Computed values

Within r2SCAN+rVV10, bis(tert-butylimido)bis(dimethylamido)molybdenum adsorbed on a full inhibitor layer of trimethoxy(propyl)silane (bound by Si(nPr)(OMe)3 → SiC5H13O2* + CH2O* + ½ H2; 2.0 per nm²), less one molecule per cell, on clean (110) facet of Mo (1.54 nm² cell) (remark: it binds more strongly between the inhibitors) is found to have a nearest-neighbour distance from the molecule's H to surface Mo of 2.29 Å, a height of the precursor Mo atom above the topmost heavy atom of the undisturbed layer of 0.5 Å and a Bader charge of the adsorbate of -0.02 e.